Crystal  Case  Method  Remark  Result
nitrogen vacancy near the HfO₂/GaN(0001) interface  depth 1.5 Å in GaN, interface 1 = Ga-polar (0001) GaN meeting HfO₂, 4 Ga nearest neighbours  HSE06  one site in one model; this method missed its lab check  one third of the trace of the 69Ga hyperfine tensor A, atom with the most spin, charge state 0 884.3 MHz
As-vacancy defect near the interface of pseudomorphically strained Al₀.₂₅Ga₀.₇₅As on GaAs(001)  depth 9.2 Å in GaAs from interface 1, 4 Ga nearest neighbours  HSE06  one site in one model; this method missed its lab check  one third of the trace of the 69Ga hyperfine tensor A, atom with the most spin, charge state +2 211.3 MHz